Computed values

GaIrMnNb (F-43m, No. 216) was studied in DFT (r2SCAN), where its maximum local spin magnetic moment μ_spin within a sphere equals 3.47 μ_B.
Within DFT (r2SCAN), ZrFe2SiC (Cmcm) is found to have a maximum local spin magnetic moment μ_spin within a sphere of 1.78 μ_B and an energy change from the most favourable altermagnetic order to the most favourable competing order of -62 meV per magnetic atom.
Within DFT (r2SCAN), YCrB4 (Pbam) is found to have a maximum local spin magnetic moment μ_spin within a sphere of 1.66 μ_B and an energy change from the most favourable altermagnetic order to the most favourable competing order of -206 meV per magnetic atom.
MnThBr6 (P-31m) was studied in r²SCAN+U+rVV10, where its maximum local spin magnetic moment μ_spin within a sphere equals 4.56 μ_B.
Within DFT (r2SCAN), TcAgF5 (C2/c, No. 15) is found to have a maximum local spin magnetic moment μ_spin within a sphere of 1.66 μ_B, an average spin splitting in the highest 1 eV of occupied states of 0.025 eV, a splitting between spin-up and spin-down bands averaged over the bottom 1 eV of empty states of 0.008 eV and an energy change from the most favourable altermagnetic order to the most favourable competing order of 0.0 meV per magnetic atom.
C14H12F2MnO6 (P21/c, No. 14) was studied in r²SCAN+rVV10, where its maximum local spin magnetic moment μ_spin within a sphere equals 4.19 μ_B, its average spin splitting in the highest 1 eV of occupied states equals 0.005 eV and its splitting between spin-up and spin-down bands averaged over the bottom 1 eV of empty states equals 0.010 eV.
Sc2BiCaO6 (R3, No. 146) was studied in DFT (r2SCAN), where its maximum local spin magnetic moment μ_spin within a sphere equals 0.19 μ_B.
Rh3V2Nb (P4/mmm, No. 123) was studied in DFT (r2SCAN), where its maximum local spin magnetic moment μ_spin within a sphere equals 1.03 μ_B.